Task: estimate the PBEsol result for a neutral vacancy on the fluorine sublattice in RhNiF6 (space group P312) (24-atom supercell, referenced to the pure elements).
Answer: defect formation energy 3.17 eV

Q: What does PBEsol give for the (10-11) Mg2BaP2O8 surface (space group P-3) (t_film = 12.0 Å)?
A: The electron affinity (EA) is 2.03 eV.

Task: estimate the r²SCAN result for Cd3S2Se (space group Fdd2).
Answer: average volume per atom 26.5 Å³ per atom

Q: What does PBEsol give for Sn3Cu3ZnSiP8 (space group C2)?
A: The DOS within ~0.4 eV of EF is 0.414 states/eV per atom and the mixing energy relative to Zn4Sn3SiP8 and Cu4Sn3SiP8 in the C2 structure is 10.77 meV atom⁻¹.

Q: What does LDA give for neutral antisite scandium on the bismuth sublattice (site 2 of 2) in Bi2ScNaO6 (space group R3) (30-atom simulation cell) (remark: doubtful)?
A: The calculated width of the largest electronic gap close to EF is 1.762 eV.

Task: estimate the PBEsol result for C15 V2Ta.
Answer: formation energy per atom -0.11 eV atom⁻¹

Task: estimate the r²SCAN result for an ultrathin sheet of HfTeSe4 (space group C2/m) (3L) (remark: doubtful).
Answer: electron band mass 0.15 m_e

Task: estimate the PET-OMAD-S (machine-learned potential) result for PbGe4 (space group Imm2).
Answer: bulk modulus K 51 GPa

Task: estimate the r²SCAN result for Ti4IrAu (space group P4/mmm).
Answer: DOS within ~0.2 eV of EF 0.452 states/eV per atom

Task: estimate the PBEsol result for the (001) PtNbGe surface (space group Pnma) (t_film = 3.7 Å).
Answer: DOS within ~0.2 eV of EF 0.840 states/eV per atom

Q: What does r2SCAN+D3(BJ)-ATM give for the (110) Pd3Sr2 surface (space group Cmce) (t_film = 9.7 Å)?
A: The surface formation energy is 1.18 J m⁻².

Task: estimate the PET-OMat-S (machine-learned potential) result for the (110) Sn2In2Ag surface (space group I4mm) (t_film = 11.5 Å) (remark: doubtful: the cells may differ in a second way, such as a distortion that only some of them made, so their differences needn't come from the stated change).
Answer: surface formation energy 0.35 J m⁻²

Task: estimate the HSEsol+SOC result for the (100) Pt3CaP surface (space group I4mm) (t_film = 4.0 Å).
Answer: calculated Eg 0.00 eV
Measurements on bulk Pt3CaP (antiperovskite-based tetragonal, P4/nmm) find a band gap of 0 eV (a metal, no gap).

Task: estimate the BLYP result for the (100) surface of Ni7In3 (space group C2/m) (6.5 Å film).
Answer: WF 3.74 eV

Q: What does HSE12s give for the (010) CoZr2Si2 surface (space group C2/m) (t_film = 3.8 Å)?
A: The DOS within ~0.2 eV of EF is 0.625 states/eV per atom.

Q: What does r2SCANh give for the neutral helium interstitial in MnLiCs2H6 (space group P-3) (30-atom simulation cell)?
A: The calculated E_LUMO − E_HOMO is 2.092 eV, the total magnetic moment per cell is 6 μB and the max. atomic spin moment ms is 2.114 μB.

Q: What does PBEsol give for Tl5F3Br2 (space group C2/m)?
A: The lattice parameter a is 14.82 Å, the lattice parameter b is 4.282 Å and the c is 9.859 Å.

Q: What does r²SCAN give for the (0001) Al2HfSc4 surface (space group R-3m) (t_film = 21.8 Å)?
A: The mean NN distance is 2.876 Å, the film thickness (nucleus to nucleus) is 20.64 Å and the minimum interatomic distance is 2.807 Å.

Task: estimate the PBEsol result for a neutral P vacancy in MnPdP (space group P4/nmm) (24-atom cell).
Answer: DOS within ~0.4 eV of EF 0.575 states/eV per atom, spin polarisation of the electronic states near the Fermi level -5.85 %, total magnetic moment per cell 16.88 μB and max. atomic spin moment ms 2.337 μB

Task: estimate the HSE06 result for a neutral O vacancy (next to 1 Ca, 1 In and 1 Os) in Ca2OsInO6 (space group P21/c) (40-atom cell) (remark: not the ground state).
Answer: calculated width of the largest electronic gap close to EF 1.964 eV, calculated E_LUMO − E_HOMO 1.964 eV, total magnetic moment per cell 12 μB and max. atomic spin moment ms 1.696 μB

Q: What does TASK give for the (100) Co3Ti surface (space group I4/mmm) (t_film = 3.6 Å) (remark: doubtful)?
A: The WF is 3.46 eV.

Q: What does MACE-MPA-0+D3(BJ) (machine-learned potential) give for an oxygen atom occupying a nitrogen lattice site in AlBNP (space group Pmc21) (1 in every 8 substituted)?
A: The substitution energy E_sub is -2.20 eV.

Task: estimate the HSE06+D3 result for As2S2Se (space group P21/c).
Answer: calculated minimum direct band gap 2.047 eV

Task: estimate the r²SCAN result for a copper atom occupying a silicon lattice site in 2H-SiC (1 in every 36 substituted) (remark: doubtful).
Answer: total magnetic moment per cell 3 μB